Relaxed structures from a DFT study of interstitial He at the C core of the basal 90° Shockley partial in SiC (P63mc)

They can include metastable forms and reference structures, such as a clean host or a free molecule. Learned potentials proposed many of the starting structures, and made any amorphous part.

The defect in the dipole's cell (C448HeSi448), relaxed in r2SCAN:
897
Lattice="19.5527 -20.1928 -1.5565 17.7566 20.1928 1.5522 0 0 12.3107" pbc="T T T"
C 8.895 -5.504 -0.061
C 17.577 -17.965 -0.014
Si 19.368 -17.341 -0.009
C 19.454 -15.448 -0.011
Si 15.938 -14.795 -0.011
Si 21.242 -14.822 -0.012
C 15.97 -12.905 -0.011
C 21.283 -12.92 -0.014
Si 14.206 -12.276 -0.011
Si 19.512 -12.287 -0.012
Si 24.852 -12.308 -0.02
C 14.205 -10.403 -0.012
C 19.521 -10.395 -0.012
C 24.865 -10.397 -0.015
Si 12.43 -9.792 -0.013
Si 17.743 -9.765 -0.011
Si 23.084 -9.754 -0.013
Si 28.433 -9.761 -0.016
C 12.413 -7.919 -0.018
C 17.722 -7.873 -0.01
C 23.076 -7.844 -0.01
C 28.442 -7.831 -0.009
Si 8.885 -7.354 -0.034
Si 14.173 -7.284 -0.012
Si 19.491 -7.241 -0.01
Si 24.858 -7.197 -0.009
Si 30.235 -7.206 -0.017
C 14.133 -5.408 -0.009
C 19.438 -5.351 -0.008
C 24.83 -5.286 -0.004
C 30.261 -5.288 -0.021
Si 10.658 -4.902 -0.019
Si 5.411 -4.808 -0.019
Si 15.878 -4.749 -0.007
Si 21.203 -4.706 -0.009
Si 32.081 -4.689 -0.012
Si 26.619 -4.618 0.031
C 10.696 -3.076 -0.014
C 5.495 -2.916 -0.016
C 15.78 -2.858 0
C 21.088 -2.811 -0.011
C 32.163 -2.784 -0.016
Si 13.996 -2.256 0.002
Si 3.788 -2.235 0.012
Si 19.268 -2.198 -0.006
Si 24.642 -2.115 0.012
Si 30.374 -2.108 -0.029
C 13.793 -0.368 0.027
C 19.057 -0.313 -0.003
C 36.008 -0.303 -0.006
C 26.564 -2.684 0.091
He 7.655 -1.184 0.098
C 4.029 -0.339 0.067
Si 12.001 0.227 0.067
Si 5.88 0.268 0.115
Si 27.169 0.537 0.371
Si 9.42 0.203 1.196
C 8.085 -3.045 1.367
Si 25.078 0.535 1.404
C 8.968 2.095 1.409
C 20.228 -17.979 1.533
Si 22.036 -17.36 1.537
C 22.117 -15.463 1.529
C 16.805 -15.432 1.527
Si 18.583 -14.807 1.527
Si 23.917 -14.847 1.522
C 13.326 -12.883 1.528
C 18.623 -12.912 1.526
C 23.952 -12.936 1.521
Si 16.856 -12.281 1.526
Si 22.178 -12.293 1.525
C 11.55 -10.412 1.527
C 16.86 -10.398 1.527
C 22.191 -10.393 1.526
C 27.54 -10.408 1.522
Si 9.773 -9.809 1.525
Si 15.085 -9.777 1.527
Si 20.408 -9.761 1.528
Si 25.761 -9.753 1.524
C 9.766 -7.945 1.513
C 15.064 -7.894 1.526
C 20.392 -7.861 1.529
C 25.762 -7.831 1.529
Si 11.532 -7.33 1.528
Si 16.825 -7.257 1.529
Si 22.168 -7.225 1.529
Si 27.549 -7.187 1.534
C 6.258 -5.456 1.519
C 11.514 -5.47 1.533
C 16.775 -5.372 1.532
C 22.12 -5.33 1.531
C 27.557 -5.268 1.546
Si 8.035 -4.884 1.467
Si 13.246 -4.79 1.53
Si 18.529 -4.726 1.531
Si 23.893 -4.675 1.533
Si 29.385 -4.656 1.532
C 2.888 -2.869 1.543
C 13.178 -2.899 1.543
C 18.416 -2.833 1.534
C 23.776 -2.781 1.535
C 29.454 -2.759 1.533
Si 6.367 -2.372 1.549
Si 11.408 -2.317 1.528
Si 16.614 -2.217 1.541
Si 21.94 -2.175 1.533
Si 33.116 -2.173 1.527
C 21.693 -0.292 1.53
C 33.358 -0.281 1.501
Si 19.894 0.328 1.54
Si 35.159 0.336 1.524
Si 29.925 0.394 1.524
C 14.383 2.177 1.549
C 19.725 2.221 1.541
Si 5.176 2.804 1.547
Si 10.753 2.757 1.512
Si 16.154 2.821 1.545
Si 21.469 2.865 1.54
Si 31.857 2.894 1.544
C 5.245 4.702 1.536
C 10.687 4.66 1.529
C 16.068 4.712 1.542
C 21.396 4.75 1.545
C 31.92 4.779 1.543
Si 7.055 5.309 1.507
Si 12.469 5.316 1.538
Si 17.838 5.355 1.542
Si 28.425 5.458 1.548
C 7.077 7.231 1.526
C 12.443 7.226 1.54
C 17.798 7.251 1.543
C 23.118 7.283 1.548
C 28.426 7.322 1.543
Si 10.654 7.854 1.537
Si 16.013 7.87 1.542
Si 21.342 7.888 1.544
Si 26.651 7.915 1.548
C 10.658 9.772 1.541
C 16.007 9.765 1.544
C 21.329 9.766 1.543
C 26.644 9.776 1.539
Si 14.229 10.402 1.543
Si 19.558 10.397 1.544
Si 24.868 10.383 1.541
C 14.252 12.309 1.546
C 19.573 12.288 1.545
C 24.867 12.251 1.536
Si 16.04 12.93 1.546
Si 21.348 12.9 1.543
C 16.096 14.824 1.549
C 21.391 14.784 1.544
Si 17.892 15.45 1.55
Si 27.661 -2.093 1.607
C 11.162 -0.426 1.589
C 1.337 -0.316 1.552
C 16.395 -0.331 1.558
Si 3.14 0.306 1.571
Si 14.575 0.284 1.582
C 3.348 2.197 1.552
C 30.082 2.288 1.558
C 24.91 2.386 1.551
Si 26.662 2.991 1.602
C 26.664 4.846 1.574
Si 23.146 5.404 1.551
C 18.004 17.347 1.556
Si 16.255 17.994 1.552
C 28.155 -0.239 1.737
C 6.698 -0.516 1.791
C 8.264 -0.525 2.46
Si 8.809 -2.361 2.905
Si 8.885 -7.345 3.049
C 8.882 -5.488 3.026
Si 24.683 -2.119 3.044
C 24.41 -0.237 3.001
C 30.818 -0.249 3.015
Si 22.554 0.36 3.049
Si 7.939 2.718 2.97
C 7.953 4.642 3.024
C 17.572 -17.964 3.066
Si 19.363 -17.34 3.069
C 19.45 -15.447 3.067
Si 15.949 -14.782 3.067
Si 21.239 -14.82 3.065
C 15.977 -12.897 3.067
C 21.281 -12.918 3.064
Si 14.208 -12.278 3.068
Si 19.51 -12.287 3.066
Si 24.854 -12.309 3.057
C 14.207 -10.405 3.067
C 19.52 -10.395 3.067
C 24.867 -10.397 3.063
Si 12.433 -9.797 3.065
Si 17.742 -9.767 3.067
Si 23.085 -9.755 3.065
Si 28.433 -9.76 3.064
C 12.42 -7.929 3.062
C 17.721 -7.874 3.068
C 23.077 -7.844 3.067
C 28.442 -7.83 3.073
Si 14.175 -7.285 3.064
Si 19.49 -7.241 3.068
Si 24.859 -7.199 3.068
Si 30.235 -7.206 3.075
C 14.136 -5.408 3.065
C 19.436 -5.352 3.07
C 24.832 -5.289 3.069
C 30.263 -5.289 3.084
Si 5.408 -4.824 3.07
Si 10.62 -4.835 3.051
Si 15.877 -4.747 3.071
Si 21.201 -4.708 3.07
Si 32.088 -4.697 3.074
Si 26.622 -4.62 3.075
C 5.49 -2.947 3.085
C 10.579 -2.939 3.056
C 15.775 -2.854 3.078
C 21.082 -2.816 3.07
C 32.182 -2.802 3.078
C 26.572 -2.688 3.078
Si 3.781 -2.247 3.084
Si 13.986 -2.249 3.086
Si 19.266 -2.199 3.074
Si 30.412 -2.112 3.07
C 13.703 -0.367 3.139
C 3.96 -0.348 3.115
C 19.048 -0.315 3.072
C 35.997 -0.302 3.076
Si 0.498 0.322 3.095
Si 17.249 0.311 3.085
Si 32.562 0.36 3.052
C 6.062 2.137 3.07
C 11.662 2.118 3.084
C 17.071 2.204 3.081
C 22.354 2.247 3.081
C 32.709 2.255 3.076
C 27.526 2.377 3.148
Si 13.454 2.782 3.088
Si 18.825 2.844 3.078
Si 24.07 2.93 3.101
Si 34.483 2.871 3.076
Si 29.276 2.998 3.093
C 13.377 4.681 3.079
C 18.741 4.731 3.08
C 24.03 4.801 3.101
C 29.299 4.851 3.083
Si 9.758 5.279 3.063
Si 15.157 5.335 3.081
Si 20.5 5.374 3.082
Si 25.782 5.445 3.107
Si 31.069 5.436 3.082
C 9.758 7.208 3.074
C 15.122 7.239 3.081
C 20.463 7.263 3.083
C 25.769 7.311 3.091
Si 7.978 7.864 3.068
Si 13.333 7.86 3.081
Si 18.683 7.878 3.082
Si 23.994 7.904 3.086
Si 29.31 7.918 3.083
C 13.332 9.767 3.082
C 18.672 9.765 3.082
C 23.983 9.77 3.08
Si 11.553 10.419 3.081
Si 16.899 10.399 3.082
Si 22.211 10.391 3.081
C 11.569 12.343 3.085
C 16.919 12.298 3.084
C 22.217 12.271 3.081
Si 18.7 12.918 3.084
Si 23.991 12.868 3.075
Si 13.367 12.951 3.084
C 18.754 14.808 3.087
C 13.412 14.851 3.085
Si 20.539 15.428 3.086
Si 15.222 15.467 3.087
C 15.327 17.366 3.089
Si 18.909 17.98 3.096
Si 5.749 0.248 3.167
Si 11.825 0.218 3.186
Si 27.875 0.564 3.443
Si 8.338 0.212 4.288
C 8.058 -3.008 4.498
Si 29.969 0.54 4.472
C 8.794 2.081 4.5
C 20.227 -17.977 4.607
Si 22.033 -17.356 4.61
C 22.116 -15.461 4.603
C 16.803 -15.434 4.606
Si 18.582 -14.809 4.606
Si 23.916 -14.844 4.595
C 13.323 -12.89 4.607
C 18.622 -12.912 4.605
C 23.952 -12.934 4.596
Si 16.856 -12.281 4.607
Si 22.177 -12.293 4.602
C 11.55 -10.412 4.604
C 16.86 -10.398 4.607
C 22.191 -10.393 4.604
C 27.539 -10.409 4.599
Si 9.774 -9.81 4.6
Si 15.085 -9.775 4.605
Si 20.409 -9.76 4.605
Si 25.761 -9.752 4.602
C 9.768 -7.948 4.587
C 15.064 -7.892 4.605
C 20.394 -7.859 4.607
C 25.761 -7.829 4.607
Si 11.53 -7.325 4.591
Si 16.825 -7.256 4.606
Si 22.171 -7.222 4.607
Si 27.544 -7.178 4.613
C 6.259 -5.465 4.601
C 11.51 -5.46 4.584
C 16.774 -5.372 4.609
C 22.127 -5.325 4.608
C 27.535 -5.244 4.625
Si 8.022 -4.87 4.558
Si 13.251 -4.799 4.604
Si 18.528 -4.726 4.61
Si 23.904 -4.668 4.606
Si 29.339 -4.605 4.609
C 2.888 -2.865 4.623
C 13.185 -2.919 4.613
C 18.414 -2.834 4.613
C 23.811 -2.766 4.599
C 29.337 -2.631 4.605
Si 11.418 -2.366 4.625
Si 6.377 -2.299 4.614
Si 16.615 -2.217 4.617
Si 21.951 -2.172 4.602
Si 33.127 -2.174 4.609
C 1.353 -0.316 4.643
C 16.408 -0.331 4.623
C 21.694 -0.293 4.579
C 33.358 -0.282 4.607
Si 14.598 0.287 4.64
Si 19.893 0.328 4.601
Si 35.156 0.337 4.617
Si 25.118 0.387 4.6
C 3.363 2.191 4.635
C 14.399 2.18 4.622
C 19.72 2.22 4.616
C 24.957 2.285 4.633
C 30.14 2.39 4.621
Si 10.682 2.683 4.596
Si 5.198 2.788 4.629
Si 16.162 2.825 4.62
Si 21.462 2.865 4.617
Si 31.89 2.936 4.617
C 10.654 4.619 4.609
C 5.253 4.692 4.615
C 16.072 4.714 4.619
C 21.393 4.751 4.621
C 26.662 4.833 4.649
C 31.94 4.808 4.619
Si 7.062 5.296 4.586
Si 12.452 5.295 4.615
Si 17.84 5.357 4.62
Si 23.14 5.417 4.627
Si 28.425 5.447 4.631
C 7.079 7.223 4.603
C 12.435 7.215 4.617
C 17.799 7.252 4.62
C 23.114 7.291 4.625
C 28.426 7.315 4.624
Si 10.652 7.855 4.613
Si 16.014 7.87 4.62
Si 21.339 7.89 4.622
Si 26.651 7.913 4.627
C 10.658 9.773 4.618
C 16.007 9.765 4.621
C 21.327 9.767 4.621
C 26.644 9.773 4.617
Si 14.23 10.404 4.62
Si 19.557 10.396 4.621
Si 24.869 10.384 4.618
C 14.251 12.311 4.623
C 19.571 12.286 4.623
C 24.868 12.254 4.613
Si 16.04 12.93 4.623
Si 21.346 12.897 4.621
C 16.095 14.825 4.626
C 21.387 14.778 4.623
Si 17.891 15.451 4.627
C 18.002 17.35 4.633
Si 16.251 17.995 4.63
Si 27.38 -2.064 4.674
C 6.593 -0.402 4.695
Si 3.17 0.3 4.67
Si 26.668 2.973 4.676
C 11.027 -0.536 4.833
C 26.893 -0.233 4.799
C 9.485 -0.555 5.508
Si 8.976 -2.386 5.971
C 17.576 -17.965 6.141
Si 19.367 -17.341 6.146
C 19.453 -15.448 6.144
Si 15.938 -14.795 6.144
Si 21.241 -14.821 6.143
C 15.97 -12.905 6.144
C 21.283 -12.919 6.142
Si 14.206 -12.276 6.144
Si 19.511 -12.287 6.143
Si 24.852 -12.307 6.135
C 14.205 -10.402 6.143
C 19.521 -10.395 6.144
C 24.866 -10.396 6.14
Si 12.43 -9.792 6.142
Si 17.743 -9.765 6.144
Si 23.084 -9.754 6.143
Si 28.433 -9.76 6.139
C 12.413 -7.918 6.138
C 17.722 -7.873 6.145
C 23.077 -7.844 6.145
C 28.442 -7.831 6.146
Si 8.884 -7.354 6.122
Si 14.173 -7.284 6.144
Si 19.491 -7.241 6.146
Si 24.858 -7.197 6.146
Si 30.235 -7.206 6.138
C 8.891 -5.505 6.095
C 14.133 -5.407 6.147
C 19.438 -5.351 6.147
C 30.261 -5.288 6.134
Si 10.646 -4.888 6.137
Si 5.409 -4.813 6.136
Si 15.877 -4.749 6.149
Si 21.203 -4.706 6.146
Si 32.081 -4.689 6.144
C 10.655 -3.057 6.146
C 5.489 -2.926 6.139
C 21.088 -2.811 6.144
C 32.162 -2.784 6.139
Si 19.269 -2.197 6.149
Si 30.374 -2.108 6.127
C 24.233 -0.261 6.104
C 36.006 -0.303 6.15
C 30.64 -0.216 6.079
Si 22.49 0.351 6.129
Si 32.494 0.371 6.124
C 11.689 2.12 6.139
Si 7.951 2.723 6.088
C 7.957 4.646 6.124
Si 9.759 5.283 6.143
Si 7.978 7.864 6.145
C 24.83 -5.285 6.152
Si 26.619 -4.618 6.186
C 15.777 -2.857 6.155
C 26.564 -2.684 6.247
Si 13.992 -2.255 6.157
Si 3.788 -2.237 6.167
Si 24.642 -2.115 6.167
C 13.787 -0.367 6.181
C 4.051 -0.344 6.226
C 19.058 -0.312 6.152
Si 11.992 0.228 6.224
Si 0.493 0.324 6.167
Si 17.244 0.311 6.165
C 6.096 2.144 6.182
C 17.069 2.204 6.161
C 22.345 2.246 6.152
C 32.697 2.256 6.155
C 27.514 2.354 6.227
Si 13.466 2.794 6.151
Si 18.825 2.841 6.158
Si 24.065 2.934 6.155
Si 29.267 2.946 6.176
Si 34.479 2.868 6.158
C 13.382 4.688 6.154
C 18.741 4.729 6.159
C 24.027 4.803 6.159
C 29.293 4.819 6.169
Si 15.16 5.338 6.156
Si 20.501 5.373 6.161
Si 25.782 5.442 6.181
Si 31.063 5.424 6.16
C 9.759 7.211 6.151
C 15.124 7.24 6.158
C 20.463 7.262 6.161
C 25.769 7.309 6.168
Si 13.334 7.859 6.155
Si 18.683 7.878 6.16
Si 23.994 7.903 6.164
Si 29.31 7.918 6.16
C 13.334 9.765 6.158
C 18.672 9.765 6.16
C 23.984 9.769 6.158
Si 11.555 10.414 6.158
Si 16.898 10.399 6.16
Si 22.211 10.39 6.159
C 11.574 12.332 6.162
C 16.918 12.298 6.162
C 22.217 12.269 6.159
Si 13.369 12.948 6.164
Si 18.699 12.918 6.162
Si 23.992 12.864 6.155
C 13.417 14.847 6.167
C 18.753 14.809 6.165
Si 20.538 15.43 6.165
Si 15.224 15.466 6.166
C 15.333 17.364 6.169
Si 18.91 17.98 6.176
Si 5.93 0.246 6.28
Si 27.169 0.537 6.526
Si 9.406 0.205 7.352
C 8.072 -3.027 7.519
Si 8.031 -4.876 7.614
Si 25.078 0.535 7.559
C 8.967 2.096 7.565
C 20.228 -17.979 7.687
Si 22.036 -17.359 7.689
C 22.117 -15.463 7.683
C 16.805 -15.432 7.682
Si 18.583 -14.807 7.682
Si 23.917 -14.846 7.675
C 13.326 -12.883 7.683
C 18.623 -12.912 7.682
C 23.952 -12.936 7.675
Si 16.856 -12.281 7.682
Si 22.178 -12.293 7.68
C 11.549 -10.412 7.682
C 16.86 -10.398 7.682
C 22.191 -10.393 7.682
C 27.54 -10.408 7.677
Si 9.773 -9.808 7.68
Si 15.085 -9.777 7.682
Si 20.409 -9.761 7.683
Si 25.761 -9.753 7.68
C 9.766 -7.943 7.668
C 15.065 -7.894 7.681
C 20.392 -7.861 7.684
C 25.762 -7.831 7.684
Si 11.531 -7.326 7.682
Si 16.826 -7.257 7.684
Si 22.168 -7.225 7.684
Si 27.549 -7.187 7.689
C 6.258 -5.456 7.673
C 11.511 -5.465 7.685
C 16.775 -5.372 7.686
C 22.12 -5.33 7.686
C 27.557 -5.268 7.702
Si 13.245 -4.788 7.684
Si 18.529 -4.726 7.686
Si 23.893 -4.675 7.689
Si 29.385 -4.656 7.688
C 2.886 -2.87 7.697
C 13.171 -2.897 7.696
C 18.416 -2.833 7.688
C 23.776 -2.781 7.691
C 29.454 -2.759 7.688
Si 6.372 -2.356 7.68
Si 11.399 -2.311 7.68
Si 16.615 -2.217 7.695
Si 21.94 -2.174 7.688
Si 33.116 -2.174 7.682
C 11.157 -0.421 7.745
C 1.339 -0.316 7.705
C 16.396 -0.331 7.711
C 21.693 -0.292 7.685
C 33.358 -0.281 7.656
Si 3.145 0.305 7.72
Si 14.575 0.285 7.735
Si 19.895 0.328 7.695
Si 35.158 0.337 7.679
Si 29.925 0.394 7.68
C 3.349 2.197 7.704
C 14.383 2.178 7.703
C 19.725 2.221 7.697
C 30.082 2.288 7.714
C 24.91 2.386 7.707
Si 5.178 2.804 7.695
Si 10.753 2.757 7.668
Si 16.154 2.822 7.7
Si 21.469 2.865 7.695
Si 31.857 2.894 7.699
C 5.246 4.703 7.688
C 10.688 4.66 7.684
C 16.068 4.713 7.697
C 21.396 4.75 7.7
C 26.664 4.846 7.729
C 31.92 4.779 7.698
Si 7.055 5.31 7.662
Si 12.469 5.316 7.693
Si 17.838 5.355 7.697
Si 23.146 5.404 7.707
Si 28.425 5.457 7.704
C 7.077 7.231 7.681
C 12.443 7.227 7.695
C 17.798 7.251 7.698
C 23.118 7.283 7.703
C 28.426 7.321 7.698
Si 10.654 7.854 7.692
Si 16.013 7.87 7.698
Si 21.342 7.887 7.7
Si 26.651 7.915 7.704
C 10.658 9.772 7.696
C 16.007 9.765 7.699
C 21.329 9.765 7.698
C 26.644 9.775 7.695
Si 14.229 10.402 7.699
Si 19.558 10.396 7.699
Si 24.868 10.382 7.696
C 24.867 12.25 7.692
C 14.251 12.308 7.702
C 19.572 12.287 7.7
Si 16.04 12.929 7.702
Si 21.347 12.899 7.698
C 16.095 14.824 7.705
C 21.389 14.781 7.699
Si 17.891 15.45 7.705
C 18.002 17.346 7.711
Si 16.254 17.994 7.708
Si 27.661 -2.093 7.763
Si 26.662 2.991 7.758
C 6.74 -0.519 7.908
C 28.155 -0.239 7.893
C 8.273 -0.525 8.618
Si 8.81 -2.356 9.062
Si 7.939 2.721 9.124
C 17.573 -17.964 9.221
Si 19.364 -17.34 9.224
C 19.451 -15.447 9.222
Si 15.949 -14.782 9.222
Si 21.239 -14.821 9.22
C 15.977 -12.897 9.222
C 21.281 -12.919 9.219
Si 14.208 -12.278 9.223
Si 19.51 -12.287 9.221
Si 24.854 -12.31 9.212
C 14.208 -10.405 9.222
C 19.52 -10.395 9.222
C 24.867 -10.398 9.218
Si 12.433 -9.797 9.219
Si 17.742 -9.767 9.222
Si 23.085 -9.755 9.221
Si 28.433 -9.76 9.219
C 12.421 -7.929 9.214
C 17.721 -7.874 9.223
C 23.077 -7.844 9.223
C 28.442 -7.83 9.229
Si 8.884 -7.34 9.202
Si 14.176 -7.286 9.218
Si 19.49 -7.241 9.223
Si 24.859 -7.199 9.223
Si 30.235 -7.206 9.231
C 8.88 -5.479 9.178
C 14.137 -5.409 9.218
C 19.436 -5.352 9.226
C 24.832 -5.289 9.224
C 30.263 -5.289 9.239
Si 5.409 -4.818 9.221
Si 10.621 -4.833 9.205
Si 15.878 -4.747 9.225
Si 21.201 -4.708 9.225
Si 32.088 -4.697 9.23
Si 26.622 -4.62 9.231
C 5.493 -2.94 9.224
C 10.579 -2.937 9.212
C 15.777 -2.854 9.23
C 21.082 -2.816 9.226
C 32.182 -2.802 9.234
C 26.572 -2.688 9.234
Si 3.781 -2.245 9.234
Si 13.989 -2.248 9.236
Si 19.266 -2.199 9.229
Si 24.683 -2.119 9.2
Si 30.412 -2.112 9.225
C 19.048 -0.315 9.227
C 35.996 -0.302 9.23
C 24.41 -0.237 9.156
C 30.818 -0.249 9.17
Si 0.498 0.322 9.247
Si 17.249 0.311 9.24
Si 22.554 0.36 9.204
Si 32.561 0.361 9.207
C 6.063 2.142 9.216
C 11.664 2.119 9.238
C 17.071 2.204 9.236
C 22.354 2.247 9.236
C 32.709 2.255 9.232
Si 13.454 2.782 9.243
Si 18.825 2.844 9.234
Si 34.483 2.871 9.232
Si 29.276 2.998 9.248
C 7.953 4.643 9.18
C 13.377 4.681 9.235
C 18.741 4.731 9.236
C 29.299 4.851 9.238
Si 9.758 5.279 9.219
Si 15.157 5.335 9.237
Si 20.5 5.374 9.238
Si 31.069 5.436 9.237
C 9.758 7.208 9.229
C 15.122 7.239 9.237
C 20.463 7.263 9.238
C 25.769 7.311 9.247
Si 7.978 7.864 9.224
Si 13.333 7.86 9.236
Si 18.683 7.878 9.237
Si 23.994 7.904 9.242
Si 29.31 7.918 9.238
C 13.332 9.767 9.238
C 18.672 9.765 9.238
C 23.983 9.77 9.236
Si 11.553 10.419 9.236
Si 16.898 10.399 9.238
Si 22.211 10.391 9.237
C 11.569 12.343 9.24
C 16.919 12.297 9.24
C 22.217 12.271 9.236
Si 18.7 12.918 9.24
Si 23.991 12.868 9.23
Si 13.367 12.951 9.239
C 18.753 14.808 9.242
C 13.411 14.851 9.241
Si 20.538 15.428 9.241
Si 15.221 15.467 9.243
C 15.327 17.365 9.244
Si 18.908 17.98 9.25
C 13.707 -0.366 9.291
C 3.963 -0.346 9.26
Si 11.832 0.219 9.338
Si 5.754 0.254 9.287
C 27.526 2.377 9.304
Si 24.07 2.93 9.257
C 24.03 4.801 9.256
Si 25.782 5.444 9.263
Si 27.875 0.564 9.599
Si 8.344 0.212 10.435
Si 29.969 0.54 10.628
C 9.767 -7.946 10.74
Si 11.532 -7.327 10.743
C 11.514 -5.465 10.734
Si 8.022 -4.865 10.713
C 8.058 -3 10.657
C 21.694 -0.293 10.735
C 8.794 2.08 10.655
Si 7.062 5.296 10.741
C 20.228 -17.978 10.762
Si 22.034 -17.357 10.765
C 22.117 -15.462 10.758
C 16.803 -15.434 10.761
Si 18.582 -14.809 10.762
Si 23.917 -14.846 10.751
C 13.322 -12.89 10.762
C 18.623 -12.913 10.761
C 23.952 -12.936 10.751
Si 16.856 -12.281 10.762
Si 22.177 -12.293 10.757
C 11.55 -10.411 10.759
C 16.86 -10.398 10.762
C 22.191 -10.393 10.759
C 27.539 -10.409 10.754
Si 9.774 -9.809 10.754
Si 15.085 -9.775 10.76
Si 20.409 -9.76 10.76
Si 25.761 -9.753 10.758
C 15.064 -7.892 10.759
C 20.394 -7.859 10.762
C 25.761 -7.829 10.763
Si 16.825 -7.257 10.761
Si 22.171 -7.222 10.762
Si 27.544 -7.178 10.768
C 6.258 -5.46 10.754
C 16.774 -5.372 10.764
C 22.126 -5.325 10.763
C 27.535 -5.244 10.781
Si 13.254 -4.802 10.757
Si 18.528 -4.726 10.765
Si 23.904 -4.668 10.762
Si 29.339 -4.605 10.764
C 2.891 -2.863 10.777
C 13.198 -2.922 10.763
C 18.414 -2.834 10.768
C 23.81 -2.766 10.754
C 29.337 -2.631 10.761
Si 11.437 -2.365 10.774
Si 6.367 -2.293 10.751
Si 16.615 -2.218 10.771
Si 21.951 -2.172 10.758
Si 33.127 -2.174 10.764
Si 27.38 -2.064 10.829
C 6.564 -0.376 10.822
C 1.351 -0.316 10.794
C 16.409 -0.332 10.778
C 33.359 -0.282 10.762
Si 3.166 0.302 10.815
Si 14.6 0.286 10.794
Si 19.893 0.328 10.756
Si 35.156 0.337 10.772
Si 25.118 0.387 10.755
C 3.362 2.192 10.787
C 14.399 2.18 10.777
C 19.72 2.22 10.771
C 24.957 2.285 10.788
C 30.14 2.39 10.777
Si 10.683 2.683 10.752
Si 5.196 2.79 10.778
Si 16.162 2.824 10.775
Si 21.462 2.865 10.772
Si 31.89 2.936 10.773
Si 26.668 2.973 10.831
C 10.654 4.619 10.764
C 5.253 4.693 10.768
C 16.072 4.714 10.774
C 21.393 4.751 10.776
C 26.662 4.833 10.805
C 31.94 4.808 10.774
Si 12.452 5.295 10.77
Si 17.84 5.357 10.775
Si 23.14 5.417 10.783
Si 28.425 5.447 10.787
C 7.08 7.223 10.758
C 12.435 7.215 10.772
C 17.799 7.252 10.776
C 23.114 7.291 10.78
C 28.426 7.315 10.779
Si 10.652 7.854 10.769
Si 16.014 7.87 10.775
Si 21.339 7.891 10.777
Si 26.651 7.914 10.782
C 10.658 9.773 10.773
C 16.007 9.765 10.776
C 21.327 9.768 10.776
C 26.644 9.774 10.772
Si 14.23 10.404 10.776
Si 19.557 10.397 10.777
Si 24.869 10.385 10.774
C 14.251 12.311 10.778
C 19.571 12.287 10.778
C 24.868 12.256 10.769
Si 16.04 12.93 10.779
Si 21.347 12.898 10.776
C 16.095 14.825 10.781
C 21.388 14.78 10.778
Si 17.891 15.451 10.782
C 18.002 17.35 10.788
Si 16.251 17.995 10.785
C 11.049 -0.533 10.979
C 26.893 -0.233 10.954
C 9.536 -0.572 11.628
Si 9.03 -2.426 12.121
C 30.641 -0.216 12.235
Si 7.949 2.721 12.243
C 24.233 -0.261 12.259
Si 0.494 0.323 12.322
Si 17.243 0.311 12.321
Si 22.49 0.351 12.284
Si 32.495 0.371 12.28
C 11.69 2.119 12.295
C 6.086 2.154 12.337
C 17.068 2.203 12.317
C 22.345 2.246 12.307
C 32.697 2.256 12.311
Si 13.466 2.794 12.307
Si 18.825 2.841 12.314
Si 24.065 2.934 12.31
Si 29.267 2.947 12.331
Si 34.479 2.868 12.313
C 7.956 4.644 12.279
C 13.382 4.688 12.31
C 18.741 4.729 12.314
C 24.027 4.803 12.314
C 29.293 4.819 12.324
Si 9.758 5.282 12.298
Si 15.16 5.338 12.311
Si 20.501 5.373 12.316
Si 25.782 5.442 12.337
Si 31.063 5.425 12.315
C 9.758 7.21 12.306
C 15.124 7.24 12.313
C 20.463 7.262 12.316
C 25.769 7.31 12.323
Si 7.977 7.864 12.301
Si 13.334 7.859 12.31
Si 18.683 7.878 12.315
Si 23.994 7.903 12.319
Si 29.31 7.919 12.315
C 13.334 9.765 12.313
C 18.672 9.766 12.316
C 23.984 9.77 12.313
Si 11.555 10.414 12.313
Si 16.898 10.399 12.316
Si 22.211 10.391 12.315
C 11.575 12.332 12.318
C 16.919 12.298 12.317
C 22.218 12.271 12.314
Si 13.369 12.948 12.319
Si 18.7 12.919 12.317
Si 23.992 12.867 12.31
C 13.417 14.848 12.323
C 18.754 14.81 12.32
Si 20.54 15.432 12.319
Si 15.225 15.466 12.321
C 15.334 17.364 12.325
Si 18.911 17.981 12.33
C 27.514 2.354 12.383
